Simulation summary

Calculations on AlC$_{2}$ClNb$_{2}$Sc$_{2}$ (R$\bar{3}$m) with r²SCAN yield a density of 4.70 g/cm³, an energy above competing phases of 41 meV/atom, a cohesive energy of 6.11 eV/atom and a states at Fermi level of 0.27 per eV per atom.
With r²SCAN, we obtain for C$_{2}$PbTi$_{3}$ (P6$_{3}$/mmc) a density of 7.58 g/cm³, an energy above competing phases of -17 meV/atom, a cohesive energy of 6.16 eV/atom and a states at Fermi level of 0.34 per eV per atom.
With r²SCAN+rVV10, we obtain for PdTe2 (P-3m1) a density of 8.18 g/cm³, an energy above competing phases of -52 meV/atom, a cohesive energy of 3.50 eV/atom and a states at Fermi level of 0.47 per eV per atom. Measurements on it find a density of 8.33 g/cm³ (Cd(OH)2 (C6) type, single crystal, pycnometry).
Calculations on monoclinic Re1 S8 Ta1 W2 (Cm) with vdW-DF3-opt2 yield a density of 7.62 g/cm³ and an energy above competing phases of -14 meV/atom.
With r²SCAN+rVV10, we obtain for C40 tungsten silicide a density of 10.01 g/cm³ and a cohesive energy of 6.27 eV/atom. When it is measured, the density is 10.12 g/cm³ (CrSi2 type (C40), X-ray density).
Calculations on Zn8Al8BiAs7S8 (Cm) with r²SCANh yield a density of 4.13 g/cm³.
Calculations on CoHfSi (Pnma) with r²SCAN yield a density of 10.28 g/cm³, an energy above competing phases of -51 meV/atom, a cohesive energy of 6.08 eV/atom and a states at Fermi level of 0.40 per eV per atom.
With r²SCAN, we obtain for rubidium monouranate (Rb$_{2}$UO$_{4}$) (I4/mmm) a density of 5.92 g/cm³ and a cohesive energy of 5.46 eV/atom.
With r²SCAN, we obtain for Ta2WB2 (Pmmn) a density of 15.49 g/cm³, an energy above competing phases of 26 meV/atom, a cohesive energy of 7.93 eV/atom and a states at Fermi level of 0.23 per eV per atom.
With r²SCAN, we obtain for Cu$_{2}$O$_{3}$Si (Immm) a density of 3.35 g/cm³, an energy above competing phases of 135 meV/atom and a cohesive energy of 5.13 eV/atom.
With r²SCAN, we obtain for Ba$_{3}$Ge$_{13}$Sr$_{4}$ (P2$_{1}$/m) a density of 5.27 g/cm³, an energy above competing phases of 23 meV/atom, a cohesive energy of 3.78 eV/atom and a states at Fermi level of 0.11 per eV per atom.
With r²SCAN, we obtain for SrLa7Al8O24 (Pm-3m) a density of 6.34 g/cm³, an energy above competing phases of 10 meV/atom, a cohesive energy of 6.68 eV/atom and a states at Fermi level of 0.31 per eV per atom.